Simulation summary

An O atom (bonded to 3 In and 1 Ga; to 2 In and 1 Ga without the defect; 2.97 Å from the defect) at interstitial H (charge -1; as H on metal; nearest metals In at 1.9 Å, In at 1.9 Å, Ga at 2.6 Å, In at 3.2 Å and Ga at 3.3 Å) in amorphous indium-gallium oxide (2:1 In:Ga) was studied in HSE06 on r²SCAN geometries (remark: such values missed their lab check; a learned potential made the glass; usually not the lowest form at this charge; includes a lasting rearrangement of the glass), where its ¹⁷O quadrupolar coupling constant C_Q equals -2.28 MHz.
An O atom (bonded to 3 Zn; 3.93 Å from the defect) at interstitial H (charge -1; as a hydroxyl; nearest metals Zn at 2.3 Å, Zn at 2.4 Å, Zn at 2.4 Å, Zn at 2.7 Å and Ga at 2.9 Å) in amorphous gallium-zinc oxide (1:2 Ga:Zn) was studied in LAK on r²SCAN geometries (remark: such values missed their lab check; a learned potential made the glass; it may ionize in a larger cell; metals trap two of the electrons, and in HSE06 such forms are almost never as stable as charge +1; includes a lasting rearrangement of the glass), where its ¹⁷O quadrupolar coupling constant C_Q equals 1.87 MHz.
Within HSE06 on r²SCAN geometries, an O atom (bonded to 2 Ga and 1 Zn; 3.44 Å from the defect) at an O vacancy holding one H (charge -1; as H on metal; the missing O was bonded to 2 In and 1 Ga; nearest metals Zn at 1.6 Å, Ga at 1.7 Å, In at 2.3 Å, In at 2.5 Å and In at 3.7 Å) in a-In–Ga–Zn–O with cation ratio In:Ga:Zn = 1:2:1 (remark: such values missed their lab check; a learned potential made the glass; metals trap two of the electrons, and in HSE06 such forms are almost never as stable as charge +1) is found to have a ¹⁷O quadrupolar coupling constant C_Q of 4.62 MHz.
An O atom (bonded to 2 Ga and 1 Zn; 3.46 Å from the defect) at interstitial H (charge -1; as a hydroxyl; nearest metals Zn at 2.3 Å, Zn at 2.4 Å, Ga at 2.5 Å, Ga at 2.6 Å and Zn at 2.7 Å) in a-In–Ga–Zn–O with cation ratio In:Ga:Zn = 2:3:1 was studied in DFT-r2SCAN (remark: such values missed their lab check; a learned potential made the glass; metals trap two of the electrons, and in HSE06 such forms are almost never as stable as charge +1), where its ¹⁷O quadrupolar coupling constant C_Q equals 6.17 MHz and its EFG asymmetry parameter η equals 0.11.
Within LAK on r²SCAN geometries, an O atom (bonded to 4 Zn; 3.66 Å from the defect) at an O vacancy (charge 0; the missing O was bonded to 4 Zn; nearest metals Zn at 1.4 Å, Zn at 1.6 Å, Zn at 1.7 Å, Zn at 2.3 Å and Zn at 3.1 Å) in amorphous indium-zinc oxide (1:2 In:Zn) (remark: such values missed their lab check; a learned potential made the glass) is found to have a ¹⁷O quadrupolar coupling constant C_Q of 2.74 MHz.
An O atom (bonded to 1 In and 2 Ga at 1.81 to 2.07 Å) in a-In–Ga–Zn–O with cation ratio In:Ga:Zn = 1:4:1 (defect-free, quenched sample 5) was studied in LAK on r²SCAN geometries (remark: such values missed their lab check; a learned potential made the glass), where its ¹⁷O quadrupolar coupling constant C_Q equals 4.46 MHz.
An O atom (bonded to 1 In, 1 Ga and 1 Zn at 1.86 to 2.07 Å) in a-In–Ga–Zn–O with cation ratio In:Ga:Zn = 2:1:2 (defect-free, quenched sample 6) was studied in r²SCAN with semicore states (remark: such values missed their lab check; a learned potential made the glass), where its ¹⁷O quadrupolar coupling constant C_Q equals 5.75 MHz.
Within DFT-r2SCAN, an O atom (bonded to 2 Ga and 1 Zn; 3.45 Å from the defect) at interstitial H (charge +1; as a hydroxyl; nearest metals Zn at 2.5 Å, In at 2.7 Å, Zn at 3.0 Å, Zn at 3.1 Å and Ga at 3.4 Å) in amorphous InGaZnO4 of low density (5.24 g/cm³) (remark: such values missed their lab check; a learned potential made the glass; includes a lasting rearrangement of the glass; the sign means little, as η is near 1) is found to have a ¹⁷O quadrupolar coupling constant C_Q of -5.05 MHz and an EFG asymmetry parameter η of 0.92.
Within HSE06 on r²SCAN geometries, an O atom (bonded to 3 Ga and 1 Zn; 3.45 Å from the defect) at interstitial H (charge +1; as a hydroxyl; nearest metals Ga at 2.4 Å, Zn at 2.5 Å, Zn at 2.5 Å, Ga at 2.6 Å and Ga at 2.8 Å) in amorphous Ga-Zn oxide (Ga:Zn = 5:1) (remark: such values missed their lab check; a learned potential made the glass) is found to have a ¹⁷O quadrupolar coupling constant C_Q of -2.97 MHz.
An O atom (bonded to 4 In; 3.20 Å from the defect) at an O vacancy with one H 2.8 Å away (charge -1; as H on metal; the missing O was bonded to 4 In; the metals nearest to the vacant site are In at 1.8 Å, In at 2.1 Å, In at 2.1 Å, In at 2.6 Å and In at 3.7 Å) in In2O3 in the amorphous phase was studied in HSE06 on r²SCAN geometries (remark: such values missed their lab check; a learned potential made the glass; it may ionize in a larger cell; metals trap two of the electrons, and in HSE06 such forms are almost never as stable as charge +1), where its ¹⁷O quadrupolar coupling constant C_Q equals -2.16 MHz.
An O atom (bonded to 4 Zn at 1.88 to 1.99 Å) in amorphous indium-zinc oxide (1:5 In:Zn) (defect-free, quenched sample 5) was studied in LAK on r²SCAN geometries (remark: such values missed their lab check; a learned potential made the glass), where its ¹⁷O quadrupolar coupling constant C_Q equals -1.59 MHz.
An O atom (bonded to 3 In; 3.00 Å from the defect) (the higher in coupling of 2 such) at an O vacancy (charge +2; the missing O was bonded to 3 In and 1 Zn; nearest metals Zn at 2.0 Å, In at 2.4 Å, In at 2.5 Å, In at 2.6 Å and In at 3.3 Å) in amorphous indium-zinc oxide (2:1 In:Zn) was studied in LAK on r²SCAN geometries (remark: such values missed their lab check; a learned potential made the glass), where its ¹⁷O quadrupolar coupling constant C_Q equals 3.93 MHz.
Within LAK on r²SCAN geometries, an O atom (bonded to 3 Ga at 1.86 to 1.91 Å) in amorphous indium-gallium oxide (1:5 In:Ga) (defect-free, quenched sample 5) (remark: such values missed their lab check; a learned potential made the glass) is found to have a ¹⁷O quadrupolar coupling constant C_Q of 5.22 MHz.
An O atom (bonded to 1 Ga and 3 Zn; 3.76 Å from the defect) at interstitial H (charge -1; as H on metal; nearest metals Ga at 1.5 Å, Ga at 3.3 Å, Zn at 3.3 Å, Ga at 3.3 Å and Ga at 3.4 Å) in amorphous gallium-zinc oxide (2:1 Ga:Zn) was studied in HSE06 on r²SCAN geometries (remark: such values missed their lab check; a learned potential made the glass; usually not the lowest form at this charge; includes a lasting rearrangement of the glass), where its ¹⁷O quadrupolar coupling constant C_Q equals -2.01 MHz.
Within DFT-r2SCAN, an O atom (bonded to 2 In and 2 Ga; 2.77 Å from the defect) at an O vacancy with one H 2.6 Å away (charge -1; as H on metal; the missing O was bonded to 3 In and 1 Zn; the metals nearest to the vacant site are Ga at 1.7 Å, In at 1.7 Å, In at 2.5 Å, In at 2.9 Å and Zn at 3.2 Å) in a-In–Ga–Zn–O with cation ratio In:Ga:Zn = 4:1:1 (remark: such values missed their lab check; a learned potential made the glass; metals trap two of the electrons, and in HSE06 such forms are almost never as stable as charge +1) is found to have a ¹⁷O quadrupolar coupling constant C_Q of 2.78 MHz and an EFG asymmetry parameter η of 0.55.
An O atom (bonded to 1 In and 3 Ga; 2.81 Å from the defect) at an O vacancy holding one H (charge -1; as H on metal; the missing O was bonded to 2 In and 2 Ga; nearest metals Ga at 1.6 Å, Ga at 1.7 Å, In at 2.5 Å, In at 2.9 Å and In at 3.5 Å) in a-In–Ga–Zn–O with cation ratio In:Ga:Zn = 3:2:1 was studied in HSE06 on r²SCAN geometries (remark: such values missed their lab check; a learned potential made the glass; metals trap two of the electrons, and in HSE06 such forms are almost never as stable as charge +1; includes a lasting rearrangement of the glass), where its ¹⁷O quadrupolar coupling constant C_Q equals 2.46 MHz.
Within DFT-r2SCAN, an O atom (bonded to 1 In, 1 Ga and 1 Zn; 2.90 Å from the defect) at an O vacancy with one H 4.4 Å away (charge -1; as H on metal; the missing O was bonded to 3 In; the metals nearest to the vacant site are In at 1.5 Å, In at 2.2 Å, Ga at 2.5 Å, In at 2.7 Å and In at 3.5 Å) in a-In–Ga–Zn–O with cation ratio In:Ga:Zn = 3:1:2 (remark: such values missed their lab check; a learned potential made the glass; it may ionize in a larger cell; metals trap two of the electrons, and in HSE06 such forms are almost never as stable as charge +1; includes a lasting rearrangement of the glass) is found to have a ¹⁷O quadrupolar coupling constant C_Q of 3.69 MHz and an EFG asymmetry parameter η of 0.63.
Within LAK on r²SCAN geometries, an O atom (bonded to 3 In and 1 Ga; 2.68 Å from the defect) at an O vacancy holding one H (charge +1; as H on metal; the missing O was bonded to 3 In and 1 Ga; nearest metals Ga at 2.0 Å, In at 2.1 Å, In at 2.2 Å, In at 2.4 Å and In at 3.6 Å) in amorphous indium-gallium oxide (3:1 In:Ga) (remark: such values missed their lab check; a learned potential made the glass) is found to have a ¹⁷O quadrupolar coupling constant C_Q of -1.99 MHz.
Within DFT-r2SCAN, an O atom (bonded to 2 In and 1 Ga; 2.96 Å from the defect) at an O vacancy (charge +2; the missing O was bonded to 3 In and 1 Ga; nearest metals In at 2.4 Å, In at 2.5 Å, Ga at 2.7 Å, In at 2.7 Å and Ga at 3.2 Å) in amorphous indium-gallium oxide (1:1 In:Ga) (remark: such values missed their lab check; a learned potential made the glass; the structure isn't a minimum in HSE06) is found to have a ¹⁷O quadrupolar coupling constant C_Q of 5.08 MHz and an EFG asymmetry parameter η of 0.78.
An O atom (bonded to 4 Zn; to 1 Ga and 3 Zn without the defect; 2.44 Å from the defect) at an O vacancy (charge +2; the missing O was bonded to 1 Ga and 2 Zn; nearest metals Zn at 1.8 Å, Ga at 2.4 Å, Zn at 2.5 Å, Zn at 2.7 Å and Ga at 2.8 Å) in a-In–Ga–Zn–O with cation ratio In:Ga:Zn = 1:3:6 was studied in HSE06 on r²SCAN geometries (remark: such values missed their lab check; a learned potential made the glass; includes a lasting rearrangement of the glass), where its ¹⁷O quadrupolar coupling constant C_Q equals 2.94 MHz.
Within HSE06 on r²SCAN geometries, an O atom (neighbours Zn at 2.00 Å (which has 5 O), In at 2.09 Å (6 O), In at 2.12 Å (6 O); 2.66 Å from the defect) at an O vacancy (charge +2; the missing O was bonded to 4 In; nearest metals In at 2.0 Å, In at 2.5 Å, In at 2.9 Å, In at 3.0 Å and Zn at 3.2 Å) in amorphous indium-zinc oxide (5:1 In:Zn) (remark: such values missed their lab check; a learned potential made the glass; includes a lasting rearrangement of the glass) is found to have a ¹⁷O quadrupolar coupling constant C_Q of -2.45 MHz and an EFG asymmetry parameter η of 0.78.
An O atom (bonded to 2 In and 1 Ga at 1.84 to 2.19 Å) in a-In–Ga–Zn–O with cation ratio In:Ga:Zn = 3:1:1 (defect-free, quenched sample 8) was studied in r²SCAN with semicore states (remark: such values missed their lab check; a learned potential made the glass), where its ¹⁷O quadrupolar coupling constant C_Q equals 4.63 MHz.
Within HSE06 on r²SCAN geometries, an O atom (bonded to 1 Ga and 2 Zn; 3.89 Å from the defect) at interstitial H (charge +1; as a hydroxyl; nearest metals Zn at 2.3 Å, Zn at 2.3 Å, Ga at 2.4 Å, Zn at 2.5 Å and Ga at 3.0 Å) in amorphous gallium-zinc oxide (1:1 Ga:Zn) (remark: such values missed their lab check; a learned potential made the glass) is found to have a ¹⁷O quadrupolar coupling constant C_Q of 3.84 MHz.
Within HSE06 on r²SCAN geometries, an O atom (bonded to 4 Zn; 2.96 Å from the defect) at interstitial H (charge -1; as H on metal; nearest metals Zn at 1.7 Å, Zn at 1.8 Å, Zn at 1.9 Å, Ga at 3.5 Å and In at 3.5 Å) in amorphous In-Ga-Zn oxide (In:Ga:Zn = 2:1:3) (remark: such values missed their lab check; a learned potential made the glass; usually not the lowest form at this charge; includes a lasting rearrangement of the glass; the sign means little, as η is near 1) is found to have a ¹⁷O quadrupolar coupling constant C_Q of 1.94 MHz.
Within DFT-r2SCAN, an O atom (of a hydroxyl; neighbours Zn at 2.04 Å (which has 5 O), Zn at 2.10 Å (4 O), Zn at 2.15 Å (4 O), In at 2.63 Å (4 O); H at 0.988 Å; 0.99 Å from the defect) at interstitial H (charge -1; as a hydroxyl; nearest metals Zn at 2.3 Å, Zn at 2.4 Å, Zn at 2.5 Å, Zn at 2.5 Å and Zn at 2.5 Å) in amorphous indium-zinc oxide (1:3 In:Zn) (remark: such values missed their lab check; a learned potential made the glass; it may ionize in a larger cell; metals trap two of the electrons, and in HSE06 such forms are almost never as stable as charge +1) is found to have a ¹⁷O quadrupolar coupling constant C_Q of -4.82 MHz and an EFG asymmetry parameter η of 0.23.
An O atom (bonded to 3 Ga; 3.61 Å from the defect) (the lower in coupling of 2 such) at interstitial H (charge -1; as a hydroxyl; nearest metals Ga at 2.4 Å, Ga at 2.6 Å, Ga at 3.0 Å, Ga at 3.4 Å and Ga at 3.4 Å) in Ga2O3 in the amorphous phase was studied in DFT-r2SCAN (remark: such values missed their lab check; a learned potential made the glass; metals trap two of the electrons; includes a lasting rearrangement of the glass), where its ¹⁷O quadrupolar coupling constant C_Q equals 5.59 MHz and its EFG asymmetry parameter η equals 0.29.
An O atom (bonded to 1 In and 2 Ga; 3.79 Å from the defect) at interstitial H (charge -1; as a hydroxyl; nearest metals Ga at 2.5 Å, Ga at 2.6 Å, In at 2.9 Å, In at 3.1 Å and Ga at 3.3 Å) in amorphous indium-gallium oxide (1:2 In:Ga) was studied in DFT-r2SCAN (remark: such values missed their lab check; a learned potential made the glass; it may ionize in a larger cell; metals trap two of the electrons, and in HSE06 such forms are almost never as stable as charge +1), where its ¹⁷O quadrupolar coupling constant C_Q equals 4.19 MHz and its EFG asymmetry parameter η equals 0.41.
Within HSE06 on r²SCAN geometries, an O atom (bonded to 4 Zn; 1.81 Å from the defect) at an O vacancy (charge +2; the missing O was bonded to 4 Zn; nearest metals Zn at 1.6 Å, Zn at 1.9 Å, Zn at 2.2 Å, Zn at 2.5 Å and Zn at 3.1 Å) in amorphous Ga-Zn oxide (Ga:Zn = 1:5) (remark: such values missed their lab check; a learned potential made the glass; includes a lasting rearrangement of the glass) is found to have a ¹⁷O quadrupolar coupling constant C_Q of 2.71 MHz.